## SrLa<sub>2</sub>GeN<sub>4</sub> (Cmcm)
HSE06 results
theoretical least direct gap: 1.80 eV
theoretical band gap with spin-orbit coupling: 1.49 eV

## Ti(SO<sub>4</sub>)<sub>2</sub>·2H<sub>2</sub>O (P2<sub>1</sub>/c)
HSE06 results
theoretical least direct gap: 4.12 eV
theoretical band gap with spin-orbit coupling: 4.12 eV

## Rb2BaO2 (P21/c)
HSE06 results
theoretical least direct gap: 2.92 eV
theoretical band gap with spin-orbit coupling: 2.91 eV

## CsCdAsCl<sub>6</sub> (P312)
HSE06 results
theoretical least direct gap: 4.56 eV
theoretical band gap with spin-orbit coupling: 4.39 eV
theoretical least direct gap with spin-orbit coupling: 4.46 eV

## Ba(SeH)I (C2/m)
HSE06 results
theoretical least direct gap: 4.42 eV
theoretical band gap with spin-orbit coupling: 4.21 eV
theoretical least direct gap with spin-orbit coupling: 4.35 eV

## Rb2AgInCl6 (R-3)
HSE06 results
theoretical least direct gap: 2.61 eV
theoretical band gap with spin-orbit coupling: 2.58 eV

## Na<sub>3</sub>Li<sub>3</sub>MnI<sub>8</sub> (R-3m)
HSE06 results
theoretical least direct gap: 4.25 eV
theoretical band gap with spin-orbit coupling: 4.17 eV

## Na<sub>2</sub>Eu(CO<sub>3</sub>)F<sub>3</sub> (Pbca)
HSE06 results
theoretical least direct gap: 3.08 eV

## VMo3Se8 (P-6m2)
HSE06 results
theoretical least direct gap: 0.51 eV

## Ba<sub>4</sub>Tb<sub>2</sub>Cd<sub>3</sub>S<sub>10</sub> (Cmc2<sub>1</sub>)
HSE06 results
remark: 4f levels left out
theoretical least direct gap: 2.80 eV

## BiScGeO5 (C2/c)
HSE06 results
theoretical least direct gap: 3.83 eV
theoretical band gap with spin-orbit coupling: 3.39 eV
theoretical least direct gap with spin-orbit coupling: 3.46 eV

## KFeGaF6 (C2/c)
HSE06 results
theoretical least direct gap: 3.88 eV

## Ti2PdPtGe2 (Pm)
HSE06 results
theoretical least direct gap: 1.26 eV
theoretical band gap with spin-orbit coupling: 1.13 eV
theoretical least direct gap with spin-orbit coupling: 1.20 eV

## BaNiN (Pnma)
HSE06 results
theoretical least direct gap: 0.50 eV

## NaAgZrTe<sub>3</sub> (P2<sub>1</sub>/m)
HSE06 results
theoretical least direct gap: 0.60 eV
theoretical band gap with spin-orbit coupling: 0.36 eV
theoretical least direct gap with spin-orbit coupling: 0.46 eV

## TlIBr (I4/mmm)
HSE06 results
theoretical least direct gap: 2.60 eV
theoretical band gap with spin-orbit coupling: 2.17 eV
theoretical least direct gap with spin-orbit coupling: 2.23 eV